DFT results

C13H8ClNO4 (space group Cc, #9); r²SCAN+rVV10; C 2p PDOS per atom integrated over occupied states 2.7; occupied C 2p band center relative to the valence band maximum -4.48 eV; H 1s PDOS per atom integrated over occupied states 0.7; occupied H 1s band center relative to the valence band maximum -5.33 eV; O 2p PDOS per atom integrated over occupied states 4.4; occupied O 2p band center relative to the valence band maximum -3.72 eV
GaBaSi (space group P-6m2, #187); DFT (r2SCAN); Si 3p PDOS per atom integrated over occupied states 3.3; occupied Si 3p band center relative to the Fermi level -2.87 eV
FeNaI4 (space group I-4, #82); r²SCAN+U+rVV10; Fe 3d PDOS per atom integrated over occupied states 6.1; occupied Fe 3d band center relative to the valence band maximum -5.33 eV; I 5p PDOS per atom integrated over occupied states 5.5; occupied I 5p band center relative to the valence band maximum -1.21 eV
RbCrUO9N (space group P21/c, #14); DFT (r2SCAN); Rb 4p PDOS per atom integrated over occupied states 6.0; occupied Rb 4p band center relative to the valence band maximum -7.96 eV; Cr 3d PDOS per atom integrated over occupied states 3.9; occupied Cr 3d band center relative to the valence band maximum -3.72 eV; U 6d PDOS per atom integrated over occupied states 1.6; occupied U 6d band center relative to the valence band maximum -3.07 eV
TiPd5In2 (space group I4/mmm); DFT (r2SCAN); Ti 3d PDOS per atom integrated over occupied states 2.6; occupied Ti 3d band center relative to the Fermi level -2.53 eV; Pd 4d PDOS per atom integrated over occupied states 9.3; occupied Pd 4d band center relative to the Fermi level -3.36 eV; In 5s PDOS per atom integrated over occupied states 1.0; occupied In 5s band center relative to the Fermi level -6.75 eV
Ir3RuZr2Si4 (space group P-4m2, #115); DFT (r2SCAN); Si 3p PDOS per atom integrated over occupied states 2.8; occupied Si 3p band center relative to the Fermi level -4.45 eV
NbRu2Au (space group P4/mmm); DFT (r2SCAN); Nb 4d PDOS per atom integrated over occupied states 4.1; occupied Nb 4d band center relative to the Fermi level -3.13 eV; Ru 4d PDOS per atom integrated over occupied states 7.3; occupied Ru 4d band center relative to the Fermi level -2.55 eV; Au 5d PDOS per atom integrated over occupied states 9.4; occupied Au 5d band center relative to the Fermi level -5.88 eV
SnRb2O2 (space group P-1, #2); DFT (r2SCAN); O 2p PDOS per atom integrated over occupied states 5.2; occupied O 2p band center relative to the valence band maximum -2.42 eV
GaAgPdMg (space group F-43m, #216); DFT (r2SCAN); Ga 4p PDOS per atom integrated over occupied states 2.9; occupied Ga 4p band center relative to the Fermi level -3.27 eV
apatite-type Sr5As3O12F; DFT (r2SCAN); F 2p PDOS per atom integrated over occupied states 5.8; occupied F 2p band center relative to the valence band maximum -2.28 eV
WDyO4Cl (space group C2/m, #12); DFT (r2SCAN); Dy 5d PDOS per atom integrated over occupied states 1.2; occupied Dy 5d band center relative to the valence band maximum -3.27 eV; W 5d PDOS per atom integrated over occupied states 3.1; occupied W 5d band center relative to the valence band maximum -4.55 eV; O 2p PDOS per atom integrated over occupied states 4.8; occupied O 2p band center relative to the valence band maximum -3.01 eV
In2CuBa (space group Cmcm, #63); DFT (r2SCAN); In 5p PDOS per atom integrated over occupied states 2.6; occupied In 5p band center relative to the Fermi level -2.35 eV
AuPdHf (space group C2/m, #12); DFT (r2SCAN); Hf 5d PDOS per atom integrated over occupied states 3.0; occupied Hf 5d band center relative to the Fermi level -3.04 eV; Pd 4d PDOS per atom integrated over occupied states 9.2; occupied Pd 4d band center relative to the Fermi level -3.33 eV; Au 5d PDOS per atom integrated over occupied states 9.5; occupied Au 5d band center relative to the Fermi level -5.46 eV
C12H16Br2N2Na2O7S2 (space group C2, #5); r²SCAN+rVV10; H 1s PDOS per atom integrated over occupied states 0.6; occupied H 1s band center relative to the valence band maximum -6.12 eV; S 3p PDOS per atom integrated over occupied states 1.5; occupied S 3p band center relative to the valence band maximum -7.04 eV; Br 4p PDOS per atom integrated over occupied states 4.9; occupied Br 4p band center relative to the valence band maximum -2.16 eV
BiBa4Te3 (space group Pm-3m, #221); r²SCAN+rVV10; Te 5s PDOS per atom integrated over occupied states 1.9; occupied Te 5s band center relative to the Fermi level -9.72 eV; Te 5p PDOS per atom integrated over occupied states 5.4; occupied Te 5p band center relative to the Fermi level -1.39 eV
Y3Mg3CuZn2 (space group P-62m); DFT (r2SCAN); Y 4d PDOS per atom integrated over occupied states 2.5; occupied Y 4d band center relative to the Fermi level -1.38 eV; Cu 3d PDOS per atom integrated over occupied states 9.8; occupied Cu 3d band center relative to the Fermi level -3.06 eV; Zn 3d PDOS per atom integrated over occupied states 9.9; occupied Zn 3d band center relative to the Fermi level -7.12 eV
In7Pd4Ba3 (space group C2/m, #12); DFT (r2SCAN); In 5p PDOS per atom integrated over occupied states 2.2; occupied In 5p band center relative to the Fermi level -2.49 eV
UP4S12 (space group I41/a, #88); r²SCAN+rVV10; U 6d PDOS per atom integrated over occupied states 2.3; U 5f PDOS per atom integrated over occupied states 2.8; occupied U 5f band center relative to the valence band maximum -0.57 eV; P 3p PDOS per atom integrated over occupied states 2.8; S 3p PDOS per atom integrated over occupied states 4.4; occupied S 3p band center relative to the valence band maximum -2.98 eV
IrSr3O6 (space group R-3, #148); DFT (r2SCAN); Ir 5d PDOS per atom integrated over occupied states 6.0; occupied Ir 5d band center relative to the valence band maximum -4.89 eV; O 2p PDOS per atom integrated over occupied states 5.1; occupied O 2p band center relative to the valence band maximum -2.38 eV
CoGeS (space group P21/c, #14); DFT (r2SCAN); Co 3d PDOS per atom integrated over occupied states 7.9; occupied Co 3d band center relative to the valence band maximum -2.00 eV; Ge 4s PDOS per atom integrated over occupied states 1.6; occupied Ge 4s band center relative to the valence band maximum -8.09 eV; Ge 4p PDOS per atom integrated over occupied states 2.5; occupied Ge 4p band center relative to the valence band maximum -3.56 eV
La2MoO10Se2 (space group P-1, #2); DFT (r2SCAN); Se 4p PDOS per atom integrated over occupied states 2.1; occupied Se 4p band center relative to the valence band maximum -4.75 eV; O 2p PDOS per atom integrated over occupied states 4.8; occupied O 2p band center relative to the valence band maximum -2.52 eV
NiTi2B2 (space group P4/mbm, #127); DFT (r2SCAN); Ti 3d PDOS per atom integrated over occupied states 2.9; occupied Ti 3d band center relative to the Fermi level -2.36 eV; Ni 3d PDOS per atom integrated over occupied states 8.6; occupied Ni 3d band center relative to the Fermi level -2.79 eV; B 2p PDOS per atom integrated over occupied states 2.7; occupied B 2p band center relative to the Fermi level -3.53 eV
Cs2PoO3 (space group P-3, #147); r²SCAN+rVV10; Cs 5p PDOS per atom integrated over occupied states 5.9; occupied Cs 5p band center relative to the valence band maximum -6.69 eV; Po 6p PDOS per atom integrated over occupied states 2.1; occupied Po 6p band center relative to the valence band maximum -3.00 eV; O 2p PDOS per atom integrated over occupied states 5.1; occupied O 2p band center relative to the valence band maximum -1.17 eV
MoTi2S4 (space group C2/m, #12); DFT (r2SCAN); Ti 3d PDOS per atom integrated over occupied states 2.9; occupied Ti 3d band center relative to the Fermi level -2.89 eV; Mo 4d PDOS per atom integrated over occupied states 5.1; occupied Mo 4d band center relative to the Fermi level -3.54 eV; S 3p PDOS per atom integrated over occupied states 4.6; occupied S 3p band center relative to the Fermi level -4.71 eV
Sc8C3S4F (space group R-3m); DFT (r2SCAN); Sc 3d PDOS per atom integrated over occupied states 1.7; occupied Sc 3d band center relative to the Fermi level -3.18 eV; C 2p PDOS per atom integrated over occupied states 3.5; occupied C 2p band center relative to the Fermi level -2.61 eV; S 3p PDOS per atom integrated over occupied states 4.8; occupied S 3p band center relative to the Fermi level -5.03 eV
URbF5 (space group P21/c, #14); r²SCAN+U; Rb 4p PDOS per atom integrated over occupied states 6.0; occupied Rb 4p band center relative to the valence band maximum -9.79 eV; U 6d PDOS per atom integrated over occupied states 1.1; occupied U 6d band center relative to the valence band maximum -5.70 eV; U 5f PDOS per atom integrated over occupied states 2.6; occupied U 5f band center relative to the valence band maximum -1.11 eV
AlPt7Sr2As3 (space group I-4m2, #119); DFT (r2SCAN); As 4p PDOS per atom integrated over occupied states 3.8; occupied As 4p band center relative to the Fermi level -4.29 eV
CoIrO4 (space group Cmmm); r²SCAN+U; Co 3d PDOS per atom integrated over occupied states 7.1; occupied Co 3d band center relative to the Fermi level -3.31 eV; Ir 5d PDOS per atom integrated over occupied states 6.2; occupied Ir 5d band center relative to the Fermi level -4.67 eV; O 2p PDOS per atom integrated over occupied states 4.9; occupied O 2p band center relative to the Fermi level -4.24 eV
ZnPtNiCa2 (space group Imm2, #44); DFT (r2SCAN); Ni 3d PDOS per atom integrated over occupied states 9.1; occupied Ni 3d band center relative to the Fermi level -1.41 eV; Pt 5d PDOS per atom integrated over occupied states 9.4; occupied Pt 5d band center relative to the Fermi level -3.29 eV; Zn 3d PDOS per atom integrated over occupied states 10; occupied Zn 3d band center relative to the Fermi level -7.30 eV
Nb2La3N5Se2 (space group I4/mmm, #139); DFT (r2SCAN); La 5d PDOS per atom integrated over occupied states 1.4; occupied La 5d band center relative to the valence band maximum -2.93 eV; La 4f PDOS per atom integrated over occupied states 0.2; occupied La 4f band center relative to the valence band maximum -1.74 eV; Nb 4d PDOS per atom integrated over occupied states 2.9; occupied Nb 4d band center relative to the valence band maximum -4.11 eV
La2CoCu3As4 (space group P-4m2); DFT (r2SCAN); La 5d PDOS per atom integrated over occupied states 2.2; La 4f PDOS per atom integrated over occupied states 0.2; occupied La 4f band center relative to the Fermi level -1.91 eV; Co 3d PDOS per atom integrated over occupied states 7.9; occupied Co 3d band center relative to the Fermi level -2.07 eV; Cu 3d PDOS per atom integrated over occupied states 9.7
Hf2ZrAuN (space group P4/mmm); DFT (r2SCAN); N 2p PDOS per atom integrated over occupied states 4.1; occupied N 2p band center relative to the Fermi level -5.68 eV